Task: estimate the PBEsol on HSE06 bands + SOC result for Si5Sn [I-4m2, tetragonal] (remark: doubtful).
Answer: electron mobility averaged over all directions at 300 K 800.2 cm²/Vs, electron mobility perpendicular to the c axis at 300 K 1152 cm²/Vs, μ_e along c at 300 K 96.95 cm²/Vs, 300 K hole mobility μ_p, avg. over crystal directions 4186 cm²/Vs and hole mobility along the c axis at 300 K 3902 cm²/Vs